{"formula": "Ge(100)-(2×1):H with H–Ge–Ge–H dimers", "case": "surface Ge atom (bonded to 3 Ge, and to Zn of the adsorbate; 0.1 Å above the adsorbate-free surface's top heavy atom) beside the adsorbed product of the step Ge-H* + ZnEt2 → Ge-ZnEt* + C2H6, coverage 0.78 per nm²", "xc": "PBEsol ΔSCF on r²SCAN+rVV10 geometries", "remark": "its lab check passed, but had no case like this; a 3p hole stands in for the 3d one; the product may have lower forms", "Ge 3d5/2 binding energy (referenced to the vacuum level of the adsorbate-free surface, calibrated to one measured line) [eV]": 33.53, "binding energy offset of the germanium 3d5/2 photoemission peak from the substrate's own peak [eV]": -0.17}